First-principles data

the gas-phase dissociation GaMe2(SH) → GaMe(SH) + CH3 was studied in B2GP-PLYP-D3(BJ)//ωB97X-D3(BJ) (remark: not checked against measurements), where its energy required to break the bond at T = 0 K equals 3.14 eV.
Within rev-vdW-DF2, the reaction SiBr3* → SiBr2* + Br* on Mo(321) (remark: a reactant or product has no intact minimum; further bonds break past the saddle) is found to have a length of the breaking Si-Br bond in the transition state of 2.60 Å, an imaginary frequency of the transition state (magnitude, rigid slab) of 84 cm⁻¹, a net QTAIM charge on the adsorbate in the transition state of -0.81 e and a zero-point energy correction to the forward activation energy of -0.01 eV.
The W interstitial (W$_{\mathrm{i}}$) in β-moly disilicide (P6$_{2}$22, hexagonal) was studied in DD-RSH-CAM (remark: an unsure finite-size correction; a lower state may be missing; spin-orbit coupling matters here, and is left out; less sure for a partly filled d or f shell; a charge may not be stable; this method missed its lab check), where its (+2/0) charge transition level above the VBM equals 0.14 eV and its (+2/0) charge transition level below the CBM equals 0.22 eV.
An O atom (bonded to 1 In, 2 Ga and 1 Zn; 3.44 Å from the defect) at interstitial H (charge -1; as a hydroxyl; nearest metals In at 2.5 Å, Ga at 2.6 Å, In at 2.8 Å, In at 2.8 Å and Zn at 2.9 Å) in low-density amorphous InGaZnO$_{4}$ (5.53 g/cm³) was studied in r2SCAN (remark: such values missed their lab check; a learned potential made the glass; it may ionize in a larger cell; metals trap two of the electrons, and in HSE06 such forms are almost never as stable as charge +1), where its ¹⁷O C_Q equals 3.64 MHz and its electric-field-gradient (EFG) asymmetry η equals 0.17.
The reaction O-H* + Si2H6 → O-SiH3* + SiH4 (first ligand exchange) on α-cristobalite SiO$_{2}$(101) terminated by 4.9 non-geminal single silanol groups per nm² (in-plane supercell area 1.63 nm²) was studied in transition-state theory on HSE06-D3(BJ)//r2SCAN+rVV10 (remark: r2SCAN+rVV10 missed its lab check on barriers; a lower path may exist), where its log10(rate/s⁻¹) per free site from the gas at 1 Torr, 100 °C equals -16.2, its log10(rate/s⁻¹) per free site from the gas at 1 Torr, 200 °C equals -12.5, its log10(rate/s⁻¹) per free site from the gas at 1 Torr, 300 °C equals -10.0, its log10(rate/s⁻¹) per free site from the gas at 1 Torr, 400 °C equals -8.3, its log₁₀ of the first-order rate constant for reaction from the adsorbed state, in s⁻¹, at 100 °C equals -11.2 and its log₁₀ of the first-order rate constant for reaction from the adsorbed state, in s⁻¹, at 200 °C equals -6.4.
Within rev-vdW-DF2, the CH$_{3}$CCHCCH$_{2}$ adsorbate on the Al/Co-terminated CoAl(110) facet is found to have a nearest-neighbour C_ads–Co_surf distance of 1.92 Å, a nearest-neighbour C_ads–Al_surf distance of 2.17 Å and a longest C–C bond in the adsorbed species of 1.52 Å.
Within RPBE//r2SCAN+rVV10, an inhibitor layer of trimethylamine (bound by NMe3 → C3H8N* + ½ H2) on bare W(110) (1.48 nm² cell) (remark: r2SCAN+rVV10 missed its lab check on layers' densities and losses; its electronic state is in doubt) is found to have a stepwise reaction energy per added molecule for a coverage increase from 1.3 to 2 molecules/nm² of 0.26 eV, a stepwise reaction energy per added molecule for a coverage increase from 2 to 2.7 molecules/nm² of 0.30 eV, a stepwise reaction energy per added molecule for a coverage increase from 2.7 to 3.4 molecules/nm² of 1.41 eV and a stepwise reaction energy per added molecule for a coverage increase from 3.4 to 4 molecules/nm² of 1.87 eV.
PO_ads → O_ads + P_ads on RuAl(100), Al-terminated was studied in optB88-vdW//rev-vdW-DF2 (remark: the same calculation in rev-vdW-DF2 missed its lab check), where its intrinsic activation energy of the surface step, from the adsorbed reactant equals 0.35 eV.
Within PBEsol + Landauer transport, the (321) twin boundary in θ-CuAl2 (remark: the same calculation in r2SCAN missed its lab check on pure metals' clean boundaries; may include another fault beside the boundary) is found to have an AR of 1.11 fΩ m², a mean electron reflection probability of 51.8 % and a Landauer conductance per unit area of 0.4652 ×10¹⁵ S/m².
Within HSE06, substitutional Cr on the Al site (CrAl) in corundum (aluminum(III) oxide) (chemical potentials referenced to the elemental phases) (remark: a hybrid suits this metal reservoir poorly; not checked against measurements) is found to have an E$_{form}$ at the VBM (q = -2) of 15.82 eV.
Within r2SCAN+rVV10, Si(100)-(2×1), with one Cl on each dimer atom (remark: a thin slab's edges, which may be those of its other face) is found to have a valence band edge energy on the absolute vacuum scale of -6.15 eV and a conduction band minimum relative to the vacuum level of -4.90 eV.
Within ωB97M-V//ωB97X-D3(BJ), the gas-phase insertion Pt(CH3)2(cod) + SiF2 → Pt(SiF2CH3)(CH3)(cod) (cod: 1,5-cyclooctadiene) is found to have an Eckart κ(T) for the highest transition state at T = 100 °C of 1, an Eckart κ(T) for the highest transition state at T = 200 °C of 1, an Eckart κ(T) for the highest transition state at T = 300 °C of 1 and an Eckart κ(T) for the highest transition state at T = 400 °C of 1.
Within LAK with a full core hole on r2SCAN geometries, an O atom (neighbours Zn at 1.94 Å (which has 4 O), Zn at 1.95 Å (4 O), Zn at 2.01 Å (4 O), Zn at 2.02 Å (3 O); 2.6 Å from the defect) at an O vacancy (charge 0; the missing O was bonded to 1 In and 3 Zn; nearest metals Zn at 1.5 Å, Zn at 1.7 Å, In at 1.9 Å, Zn at 2.5 Å and Zn at 3.6 Å) in amorphous In-Ga-Zn-O (In:Ga:Zn = 1:1:4) (remark: such values missed their lab check; a learned potential made the glass) is found to have an O K-edge XAS onset shift vs. the same atom in the defect-free structure of -0.07 eV and an O K-edge XANES centroid shift (same atom, with defect minus without) of -0.22 eV.
The etch step CHF3(g) → CHF2 (near the surface, with no covalent bond to it) + F (on 1 Ni) (CHF3 breaking its C-F bond) on bare NiO(100) surface (1.38 nm² slab cell) was studied in r2SCAN+rVV10 (remark: not checked against measurements; its electronic state is in doubt; no Hubbard U), where its energy of reaction, separated reactants to product equals 1.67 eV.
Interstitial H in BN (F-43m) (charge +1, no free-carrier scattering, 1e20 defects/cm³) was studied in r2SCAN + T-matrix and Boltzmann transport (remark: this method missed its lab check on dopants that give free carriers; the defect's scattering is probably a little low; rough, as an atom is too loosely held to be harmonic), where its κ$_{ph}$ at T = 200 K equals 781 W/(m·K), its κ$_{ph}$ at T = 400 K equals 374 W/(m·K) and its κ$_{ph}$ at T = 600 K equals 299 W/(m·K).
Within rev-vdW-DF2 on r2SCAN+rVV10 geometries, the reaction Ta-O + H2O → Ta-OH + H-O of one molecule with one Ta-O bond in amorphous Ta$_{2}$O$_{5}$ network (lowest value found among bonds of this type) (remark: barely checked against measurements; a learned potential made the glass; probably about 0.2 eV too low, to judge by coupled cluster on molecules; the search is unsure in glasses with a metal; the attacked bond doesn't fully break) is found to have a TS energy (relative to the isolated molecule and bare glass) of -0.31 eV.
gaseous SiHFBrI (name: bromofluoroiodosilane) was studied in ωB97M-V//ωB97X-D3(BJ), where its iodine 5p content of the orbital vacated by vertical electron removal equals 86 %, its bromine 4p content of the orbital vacated by vertical electron removal equals 11 % and its r$_{rms}$ of the orbital vacated on vertical ionisation equals 1.9 Å.
Within r2SCAN on HSE06 geometries, the H–N complex (H$_{\mathrm{i}}$–N$_{\mathrm{O}}$) in cassiterite (tin(IV) oxide) (charge +1, spin 1/2, about Cs symmetry, nucleus: N with 3 Sn at 2.10 to 2.13 Å, part of the defect and with the most spin) (remark: a lower, rearranged state exists; in a test radical the isotropic part was over 25% off the all-electron value) is found to have an a$_{iso}$(¹⁴N) of 59.8 MHz and a nitrogen-14 anisotropic hyperfine parameter (A∥ − a)/2 of 41.5 MHz.
Within LAK on r2SCAN geometries, a Ga atom (bonded to 4 O; 2.30 Å from the defect) at an O vacancy holding two H (charge +2; as one H on metal and a hydroxyl; the missing O was bonded to 2 In and 2 Zn; nearest metals Zn at 1.8 Å, In at 2.1 Å, In at 2.4 Å, Zn at 3.0 Å and Ga at 3.4 Å) in amorphous In-Ga-Zn-O (In:Ga:Zn = 1:1:2) (remark: such values missed their lab check; a learned potential made the glass) is found to have a ⁷¹Ga C_Q of 10.7 MHz.
Within rev-vdW-DF2//r2SCAN+rVV10, the reaction [C4H9O3P]H* + HfCl4 → [C4H9O3P]HfCl3* + HCl at a full inhibitor layer of butylphosphonic acid (bound by BuPO3H2 → PC4H10O3* + H*; 3.8 per nm²) on bare C54-TiSi2(001) (1.57 nm² cell) (remark: not checked against measurements; a chelated product may be lower; the slab has a lower form) is found to have a reaction energy from the separated reactants to the adsorbed products of -0.56 eV and a net reaction energy with reactants and products at infinite separation of -0.71 eV.
Within r2SCAN+rVV10, a lone Li atom on a free-standing graphene membrane with a 21.8° tilt grain boundary consisting of pentagons and heptagons (adsorbed state, relaxed) is found to have a Bader charge on the Li atom of 0.91 e and a shortest Li–C interatomic distance of 2.16 Å.
the reaction SiI3CH3* → SiI2CH3* + I* on Si-terminated TiSi(210) (axes b < c < a) was studied in harmonic transition-state theory on rev-vdW-DF2 (remark: this method missed its lab check on barriers; the saddle is mainly another motion than the bond's breaking), where its log10 of the reverse rate coefficient in s⁻¹ per surface site at 300 °C, for unit coverages of the reacting species equals 4.2 and its log10 of the reactive sticking coefficient at 300 °C equals 0.0.
F_O in amorphous In-Ga oxide (In:Ga = 1:1) (site average, E$_{F}$ at the conduction-band edge, referenced to ½F$_{2}$ and ½O$_{2}$) was studied in HISS (remark: a learned potential made the glass; not checked against measurements; some sites trap no further electrons), where its E^f (q = +1) equals -0.32 eV.
Within transition-state theory on optB88-vdW//r2SCAN+rVV10, acetic acid adsorbed on bare Co(0001) (0.84 nm² cell) (remark: not checked against measurements) is found to have an Arrhenius activation energy for molecular desorption (250 °C) of 0.69 eV, a base-10 logarithm of the rate constant for desorption of the intact molecule in s⁻¹ at 150 °C of 8.2, a base-10 logarithm of the rate constant for desorption of the intact molecule in s⁻¹ at 250 °C of 9.8, a base-10 logarithm of the rate constant for desorption of the intact molecule in s⁻¹ at 350 °C of 10.9 and a base-10 logarithm of the rate constant for desorption of the intact molecule in s⁻¹ at 450 °C of 11.6.
Within one-shot HSE06 on r2SCAN+rVV10 orbitals and geometries, an unsupported GaN(100) film (NaCl structure, Fm-3m, 8 cation layers) (uncovered surfaces) (remark: not checked against measurements; the k-mesh can miss a band edge) is found to have an E$_{vac}$ − E$_{CBM}$(bulk) averaged over both faces of 3.55 eV.
the reaction Al(CH3CH(CH2)CH3)2Cl* → Al(CH3CH(CH2)CH3)2* + Cl* on Al-terminated Al3Ta(110) was studied in harmonic transition-state theory on r2SCAN+rVV10//rev-vdW-DF2 (remark: the same calculation in rev-vdW-DF2 missed its lab check on barriers; a pose with a barely broken bond is lower), where its log10 k$_{f}$(200 °C) in s⁻¹ equals 8.1, its log10 k$_{f}$(300 °C) in s⁻¹ equals 8.9 and its log10 k$_{f}$(400 °C) in s⁻¹ equals 9.4.
The etch step *ReF3 + *F → ReF4(g) (the Re is an adatom, and takes F from the terrace) on Re(0001) with 1.0×10¹⁴ cm⁻² F adsorbed on the terrace (1.05 nm² slab cell) was studied in transition-state theory on r2SCAN+rVV10 (remark: not checked against measurements; a higher saddle may lie on the way; the products lie above the transition state), where its log10 of the rate coefficient for barrier crossing in s⁻¹ at 25 °C equals -2.3, its log10 of the rate coefficient for barrier crossing in s⁻¹ at 250 °C equals 4.2 and its log10 of the rate coefficient for barrier crossing in s⁻¹ at 600 °C equals 7.7.
Within RPBE + defect scattering theory, the N interstitial (N$_{\mathrm{i}}$) in Au (gold) (Fm-3m, cubic) is found to have a dilute-limit defect resistivity per at.% of 9.77 μΩ cm per at.%.
the reaction CH3C(O)CC(CH2)O* + O* → CH3C(O)CC(CH)O* + OH* on Ir(211) was studied in RPBE//rev-vdW-DF2, where its ΔE‡ from the separately adsorbed reactants equals 1.68 eV.
Within r2SCAN, Ni$_{\mathrm{i}}$ diffusion in Nb$_{2}$N (niobium subnitride) (P-31m, trigonal) is found to have a q$_{Bader}$(Ni) at the transition state of -0.94 e, a magnetic moment of Ni at the transition state of 0.0 Bohr magnetons, a relaxation volume at the saddle point of 12.0 Å^3 and a nearest nickel-niobium distance at the transition state of 2.10 Å.
the vapor-phase ligand metathesis of NbBr$_{5}$ with AlH(CH$_{3}$)$_{2}$ giving NbHBr$_{4}$ and Al(CH$_{3}$)$_{2}$Br was studied in PBE0-D3(BJ)//ωB97X-D3(BJ) (remark: not checked against measurements), where its enthalpy of reaction at 298 K equals -74.1 kJ/mol.
Within LDA, Ca4Zr3O10 (P21/c) (remark: the Ruddlesden-Popper cell can't hold tilts that may lower it) is found to have a total (electronic + ionic) dielectric constant (at 0 K) of 25.0.